Computed values

Ni5Mn (Amm2) by MACE-MPA-0 (machine-learned potential) => Debye characteristic temperature from elastic data 431.7 K
Pb2SrBaBr2 (R3m), superlattice, 1/1 stacking by SevenNet-l3i5 (machine-learned potential) => Debye characteristic temperature from elastic data 90.15 K
Ga2In2PN2Sb (P-4), superlattice, 2/2 stacking by MACE-MPA-0 (machine-learned potential) => Debye characteristic temperature from elastic data 264.1 K
GaAlN2 (P3m1), superlattice, 1/1 stacking by HSE06 hybrid DFT => Debye characteristic temperature from elastic data 753.7 K
RuPd5 (Cmmm) by SevenNet-0 (machine-learned potential) => Debye characteristic temperature from elastic data 264.2 K
Al2SbAs (P-6m2), superlattice, 3/3 stacking by DFT (PBEsol) => Debye characteristic temperature from elastic data 286.9 K
W2NbTiC3 (Cm), superlattice, 1/1 stacking by PET-MAD-S 1.6 (machine-learned potential) => Debye characteristic temperature from elastic data 492.5 K
NiPdFe3Co (Pm) by PET-OMat-S (machine-learned potential) => Debye characteristic temperature from elastic data 382.8 K
Ag2Mg2AsP (P4mm), superlattice, 1/1 stacking by PET-OMAD-S (machine-learned potential) => Debye characteristic temperature from elastic data 290.6 K
ZrTaC2 (R-3m), 2 + 2 superlattice by r2SCAN meta-GGA => Debye characteristic temperature from elastic data 646.0 K
SnGeS4 (I-4), superlattice, 1/1 stacking by r2SCAN meta-GGA => Debye characteristic temperature from elastic data 206.6 K
MoWSiGe3 (Amm2), 1 + 1 superlattice by PET-MAD-S 1.6 (machine-learned potential) => Debye characteristic temperature from elastic data 507.8 K
AlAuPt (Cmmm), superlattice, 1/1 stacking by HSE06 hybrid DFT => Debye characteristic temperature from elastic data 218.3 K
MgCaRbCsSb2 (Pmm2), superlattice, 1/1 stacking by PET-OMat-S (machine-learned potential) => Debye characteristic temperature from elastic data 169.4 K
InHg2LiSe2S2 (C2), superlattice, 1/1 stacking by MACE-MPA-0 (machine-learned potential) => Debye characteristic temperature from elastic data 178.0 K
IrSiP (Pmn21) by PET-OMAD-S (machine-learned potential) => Debye characteristic temperature from elastic data 483.8 K
GaInP2 (P3m1), superlattice, 1/1 stacking by DFT (PBEsol) => Debye characteristic temperature from elastic data 346.2 K
HfZrNi2Au2Al2 (P3m1), 1 + 1 superlattice by PET-OMat-S (machine-learned potential) => Debye characteristic temperature from elastic data 303.6 K
FeMn3Ta4 (Pmmm) by PET-OMat-S (machine-learned potential) => Debye characteristic temperature from elastic data 367.8 K
Zn2VSe2S2 (C2), 1 + 1 superlattice by SevenNet-l3i5 (machine-learned potential) => Debye characteristic temperature from elastic data 243.6 K
Mo2AsP (Pmm2), 1 + 1 superlattice by DFT (PBEsol) => Debye characteristic temperature from elastic data 521.5 K
TiZrNb2Si4 (Pm) by SevenNet-0 (machine-learned potential) => Debye characteristic temperature from elastic data 420.2 K
Cu3FeSe4 (P-43m) by r2SCAN meta-GGA => Debye characteristic temperature from elastic data 214.2 K
SnInNb6 (Pm-3), superlattice, 1/1 stacking by SevenNet-l3i5 (machine-learned potential) => Debye characteristic temperature from elastic data 279.1 K
Pd3Se (Cmcm) by PET-MAD-S 1.6 (machine-learned potential) => Debye characteristic temperature from elastic data 235.7 K
HfTiWAl2Ga (Cm), 1 + 1 superlattice by PET-OMat-S (machine-learned potential) => Debye characteristic temperature from elastic data 390.3 K
Fe2Sr2As2N (C2/m) by r2SCAN meta-GGA => Debye characteristic temperature from elastic data 359.2 K
GaYSi2 (P4/mmm) by HSE06 hybrid DFT => Debye characteristic temperature from elastic data 368.5 K
ScLuSe2 (P-6m2), superlattice, 2/2 stacking by PET-MAD-S 1.6 (machine-learned potential) => Debye characteristic temperature from elastic data 304.6 K
CoPt3Al2 (Cm) by EAM (force field) (remark: doubtful: it relaxed to a cell whose proportions differ from the given one's by over 8%) => Debye characteristic temperature from elastic data 296.8 K
MoV2Mn (Immm) by PET-OMat-S (machine-learned potential) => Debye characteristic temperature from elastic data 428.9 K
VNbC2 (Pmmm), superlattice, 3/3 stacking by DFT (PBEsol) => Debye characteristic temperature from elastic data 827.4 K